DFT results

DFT (r2SCAN) gives Au6In3Al (P2_1/m, No. 11) an electrons per atom (filled shells, Au 5d) of 9.6, a band centre from the Fermi level (filled shells, Au 5d) of -4.91 eV, an electrons per atom (filled shells, In 5s) of 1.4, a band centre from the Fermi level (filled shells, In 5s) of -5.40 eV, an electrons per atom (filled shells, In 5p) of 2.0 and a band centre from the Fermi level (filled shells, In 5p) of -3.77 eV.
r²SCAN+rVV10 predicts that Rb2EuI4 (Pbam, No. 55) has an electrons per atom (filled shells, Rb 4p) of 6.0, a band centre from the valence band top (filled shells, Rb 4p) of -12.31 eV, an electrons per atom (filled shells, Eu 5d) of 1.2, an electrons per atom (filled shells, Eu 4f) of 7.0, a band centre from the valence band top (filled shells, Eu 4f) of -0.05 eV and an electrons per atom (filled shells, I 5p) of 5.5.
DFT (r2SCAN) predicts that CaEuP2O7 (P-1, No. 2) has an electrons per atom (filled shells, Eu 5d) of 0.7, a band centre from the valence band top (filled shells, Eu 5d) of -7.72 eV, an electrons per atom (filled shells, Eu 4f) of 7.0, a band centre from the valence band top (filled shells, Eu 4f) of -0.06 eV, an electrons per atom (filled shells, P 3p) of 1.0 and a band centre from the valence band top (filled shells, P 3p) of -9.45 eV.
r²SCAN+rVV10 gives Ge2SbTe4 (C2/m, No. 12) an electrons per atom (filled shells, Te 5s) of 1.8, a band centre from the Fermi level (filled shells, Te 5s) of -11.14 eV, an electrons per atom (filled shells, Te 5p) of 4.2 and a band centre from the Fermi level (filled shells, Te 5p) of -2.67 eV.
DFT (r2SCAN) gives Cs2RbRhF6 (Fm-3m) an electrons per atom (filled shells, F 2p) of 5.7 and a band centre from the valence band top (filled shells, F 2p) of -3.96 eV.
r²SCAN+rVV10 gives GaS (C2/m) an electrons per atom (filled shells, Ga 4s) of 1.0, a band centre from the valence band top (filled shells, Ga 4s) of -6.58 eV, an electrons per atom (filled shells, Ga 4p) of 1.8, an electrons per atom (filled shells, S 3p) of 4.5 and a band centre from the valence band top (filled shells, S 3p) of -3.18 eV.
DFT (r2SCAN) gives TmCoGe (Pnma, No. 62) an electrons per atom (filled shells, Tm 5d) of 2.3, a band centre from the Fermi level (filled shells, Tm 5d) of -2.69 eV, an electrons per atom (filled shells, Co 3d) of 7.9, a band centre from the Fermi level (filled shells, Co 3d) of -1.96 eV, an electrons per atom (filled shells, Ge 4s) of 1.3 and a band centre from the Fermi level (filled shells, Ge 4s) of -9.21 eV.
r²SCAN+U predicts that MnSnO3 (Pnma, No. 62) has an electrons per atom (filled shells, O 2p) of 5.1 and a band centre from the valence band top (filled shells, O 2p) of -3.16 eV.
DFT (r2SCAN) gives Sr3MgIn (Cmcm, No. 63) an electrons per atom (filled shells, In 5s) of 1.7, a band centre from the Fermi level (filled shells, In 5s) of -5.01 eV, an electrons per atom (filled shells, In 5p) of 3.6 and a band centre from the Fermi level (filled shells, In 5p) of -0.97 eV.
DFT (r2SCAN) gives La4Pt3Cu (Pmm2, No. 25) an electrons per atom (filled shells, La 5d) of 2.1, a band centre from the Fermi level (filled shells, La 5d) of -2.46 eV, an electrons per atom (filled shells, La 4f) of 0.2, a band centre from the Fermi level (filled shells, La 4f) of -2.35 eV, an electrons per atom (filled shells, Pt 5d) of 8.9 and a band centre from the Fermi level (filled shells, Pt 5d) of -3.44 eV.
DFT (r2SCAN) gives Ca3SiO5 (P6_3mc, No. 186) an electrons per atom (filled shells, Si 3p) of 0.9, a band centre from the valence band top (filled shells, Si 3p) of -4.97 eV, an electrons per atom (filled shells, O 2p) of 5.3 and a band centre from the valence band top (filled shells, O 2p) of -3.07 eV.
DFT (r2SCAN) gives CaPd8Al4 (I4/mmm, No. 139) an electrons per atom (filled shells, Pd 4d) of 9.4, a band centre from the Fermi level (filled shells, Pd 4d) of -3.16 eV, an electrons per atom (filled shells, Al 3p) of 2.2 and a band centre from the Fermi level (filled shells, Al 3p) of -3.81 eV.
DFT (r2SCAN) predicts that KZrF5·H2O (P2_1/c, No. 14) has an electrons per atom (filled shells, H 1s) of 0.3, a band centre from the valence band top (filled shells, H 1s) of -5.74 eV, an electrons per atom (filled shells, F 2p) of 5.6 and a band centre from the valence band top (filled shells, F 2p) of -1.61 eV.
DFT (r2SCAN) predicts that ScRhPdSn (F-43m) has an electrons per atom (filled shells, Sc 3d) of 1.8, a band centre from the Fermi level (filled shells, Sc 3d) of -2.71 eV, an electrons per atom (filled shells, Rh 4d) of 8.5, a band centre from the Fermi level (filled shells, Rh 4d) of -2.52 eV, an electrons per atom (filled shells, Pd 4d) of 9.3 and a band centre from the Fermi level (filled shells, Pd 4d) of -3.69 eV.
DFT (r2SCAN) gives NiIr2 (I4/mmm, No. 139) an electrons per atom (filled shells, Ni 3d) of 8.8, a band centre from the Fermi level (filled shells, Ni 3d) of -2.00 eV, an electrons per atom (filled shells, Ir 5d) of 7.9 and a band centre from the Fermi level (filled shells, Ir 5d) of -3.89 eV.
r²SCAN+U predicts that CuAsTeO6 (P-31c, No. 163) has an electrons per atom (filled shells, Cu 3d) of 9.9, a band centre from the Fermi level (filled shells, Cu 3d) of -0.73 eV, an electrons per atom (filled shells, As 4s) of 0.7, a band centre from the Fermi level (filled shells, As 4s) of -11.99 eV, an electrons per atom (filled shells, As 4p) of 1.2 and a band centre from the Fermi level (filled shells, As 4p) of -7.83 eV.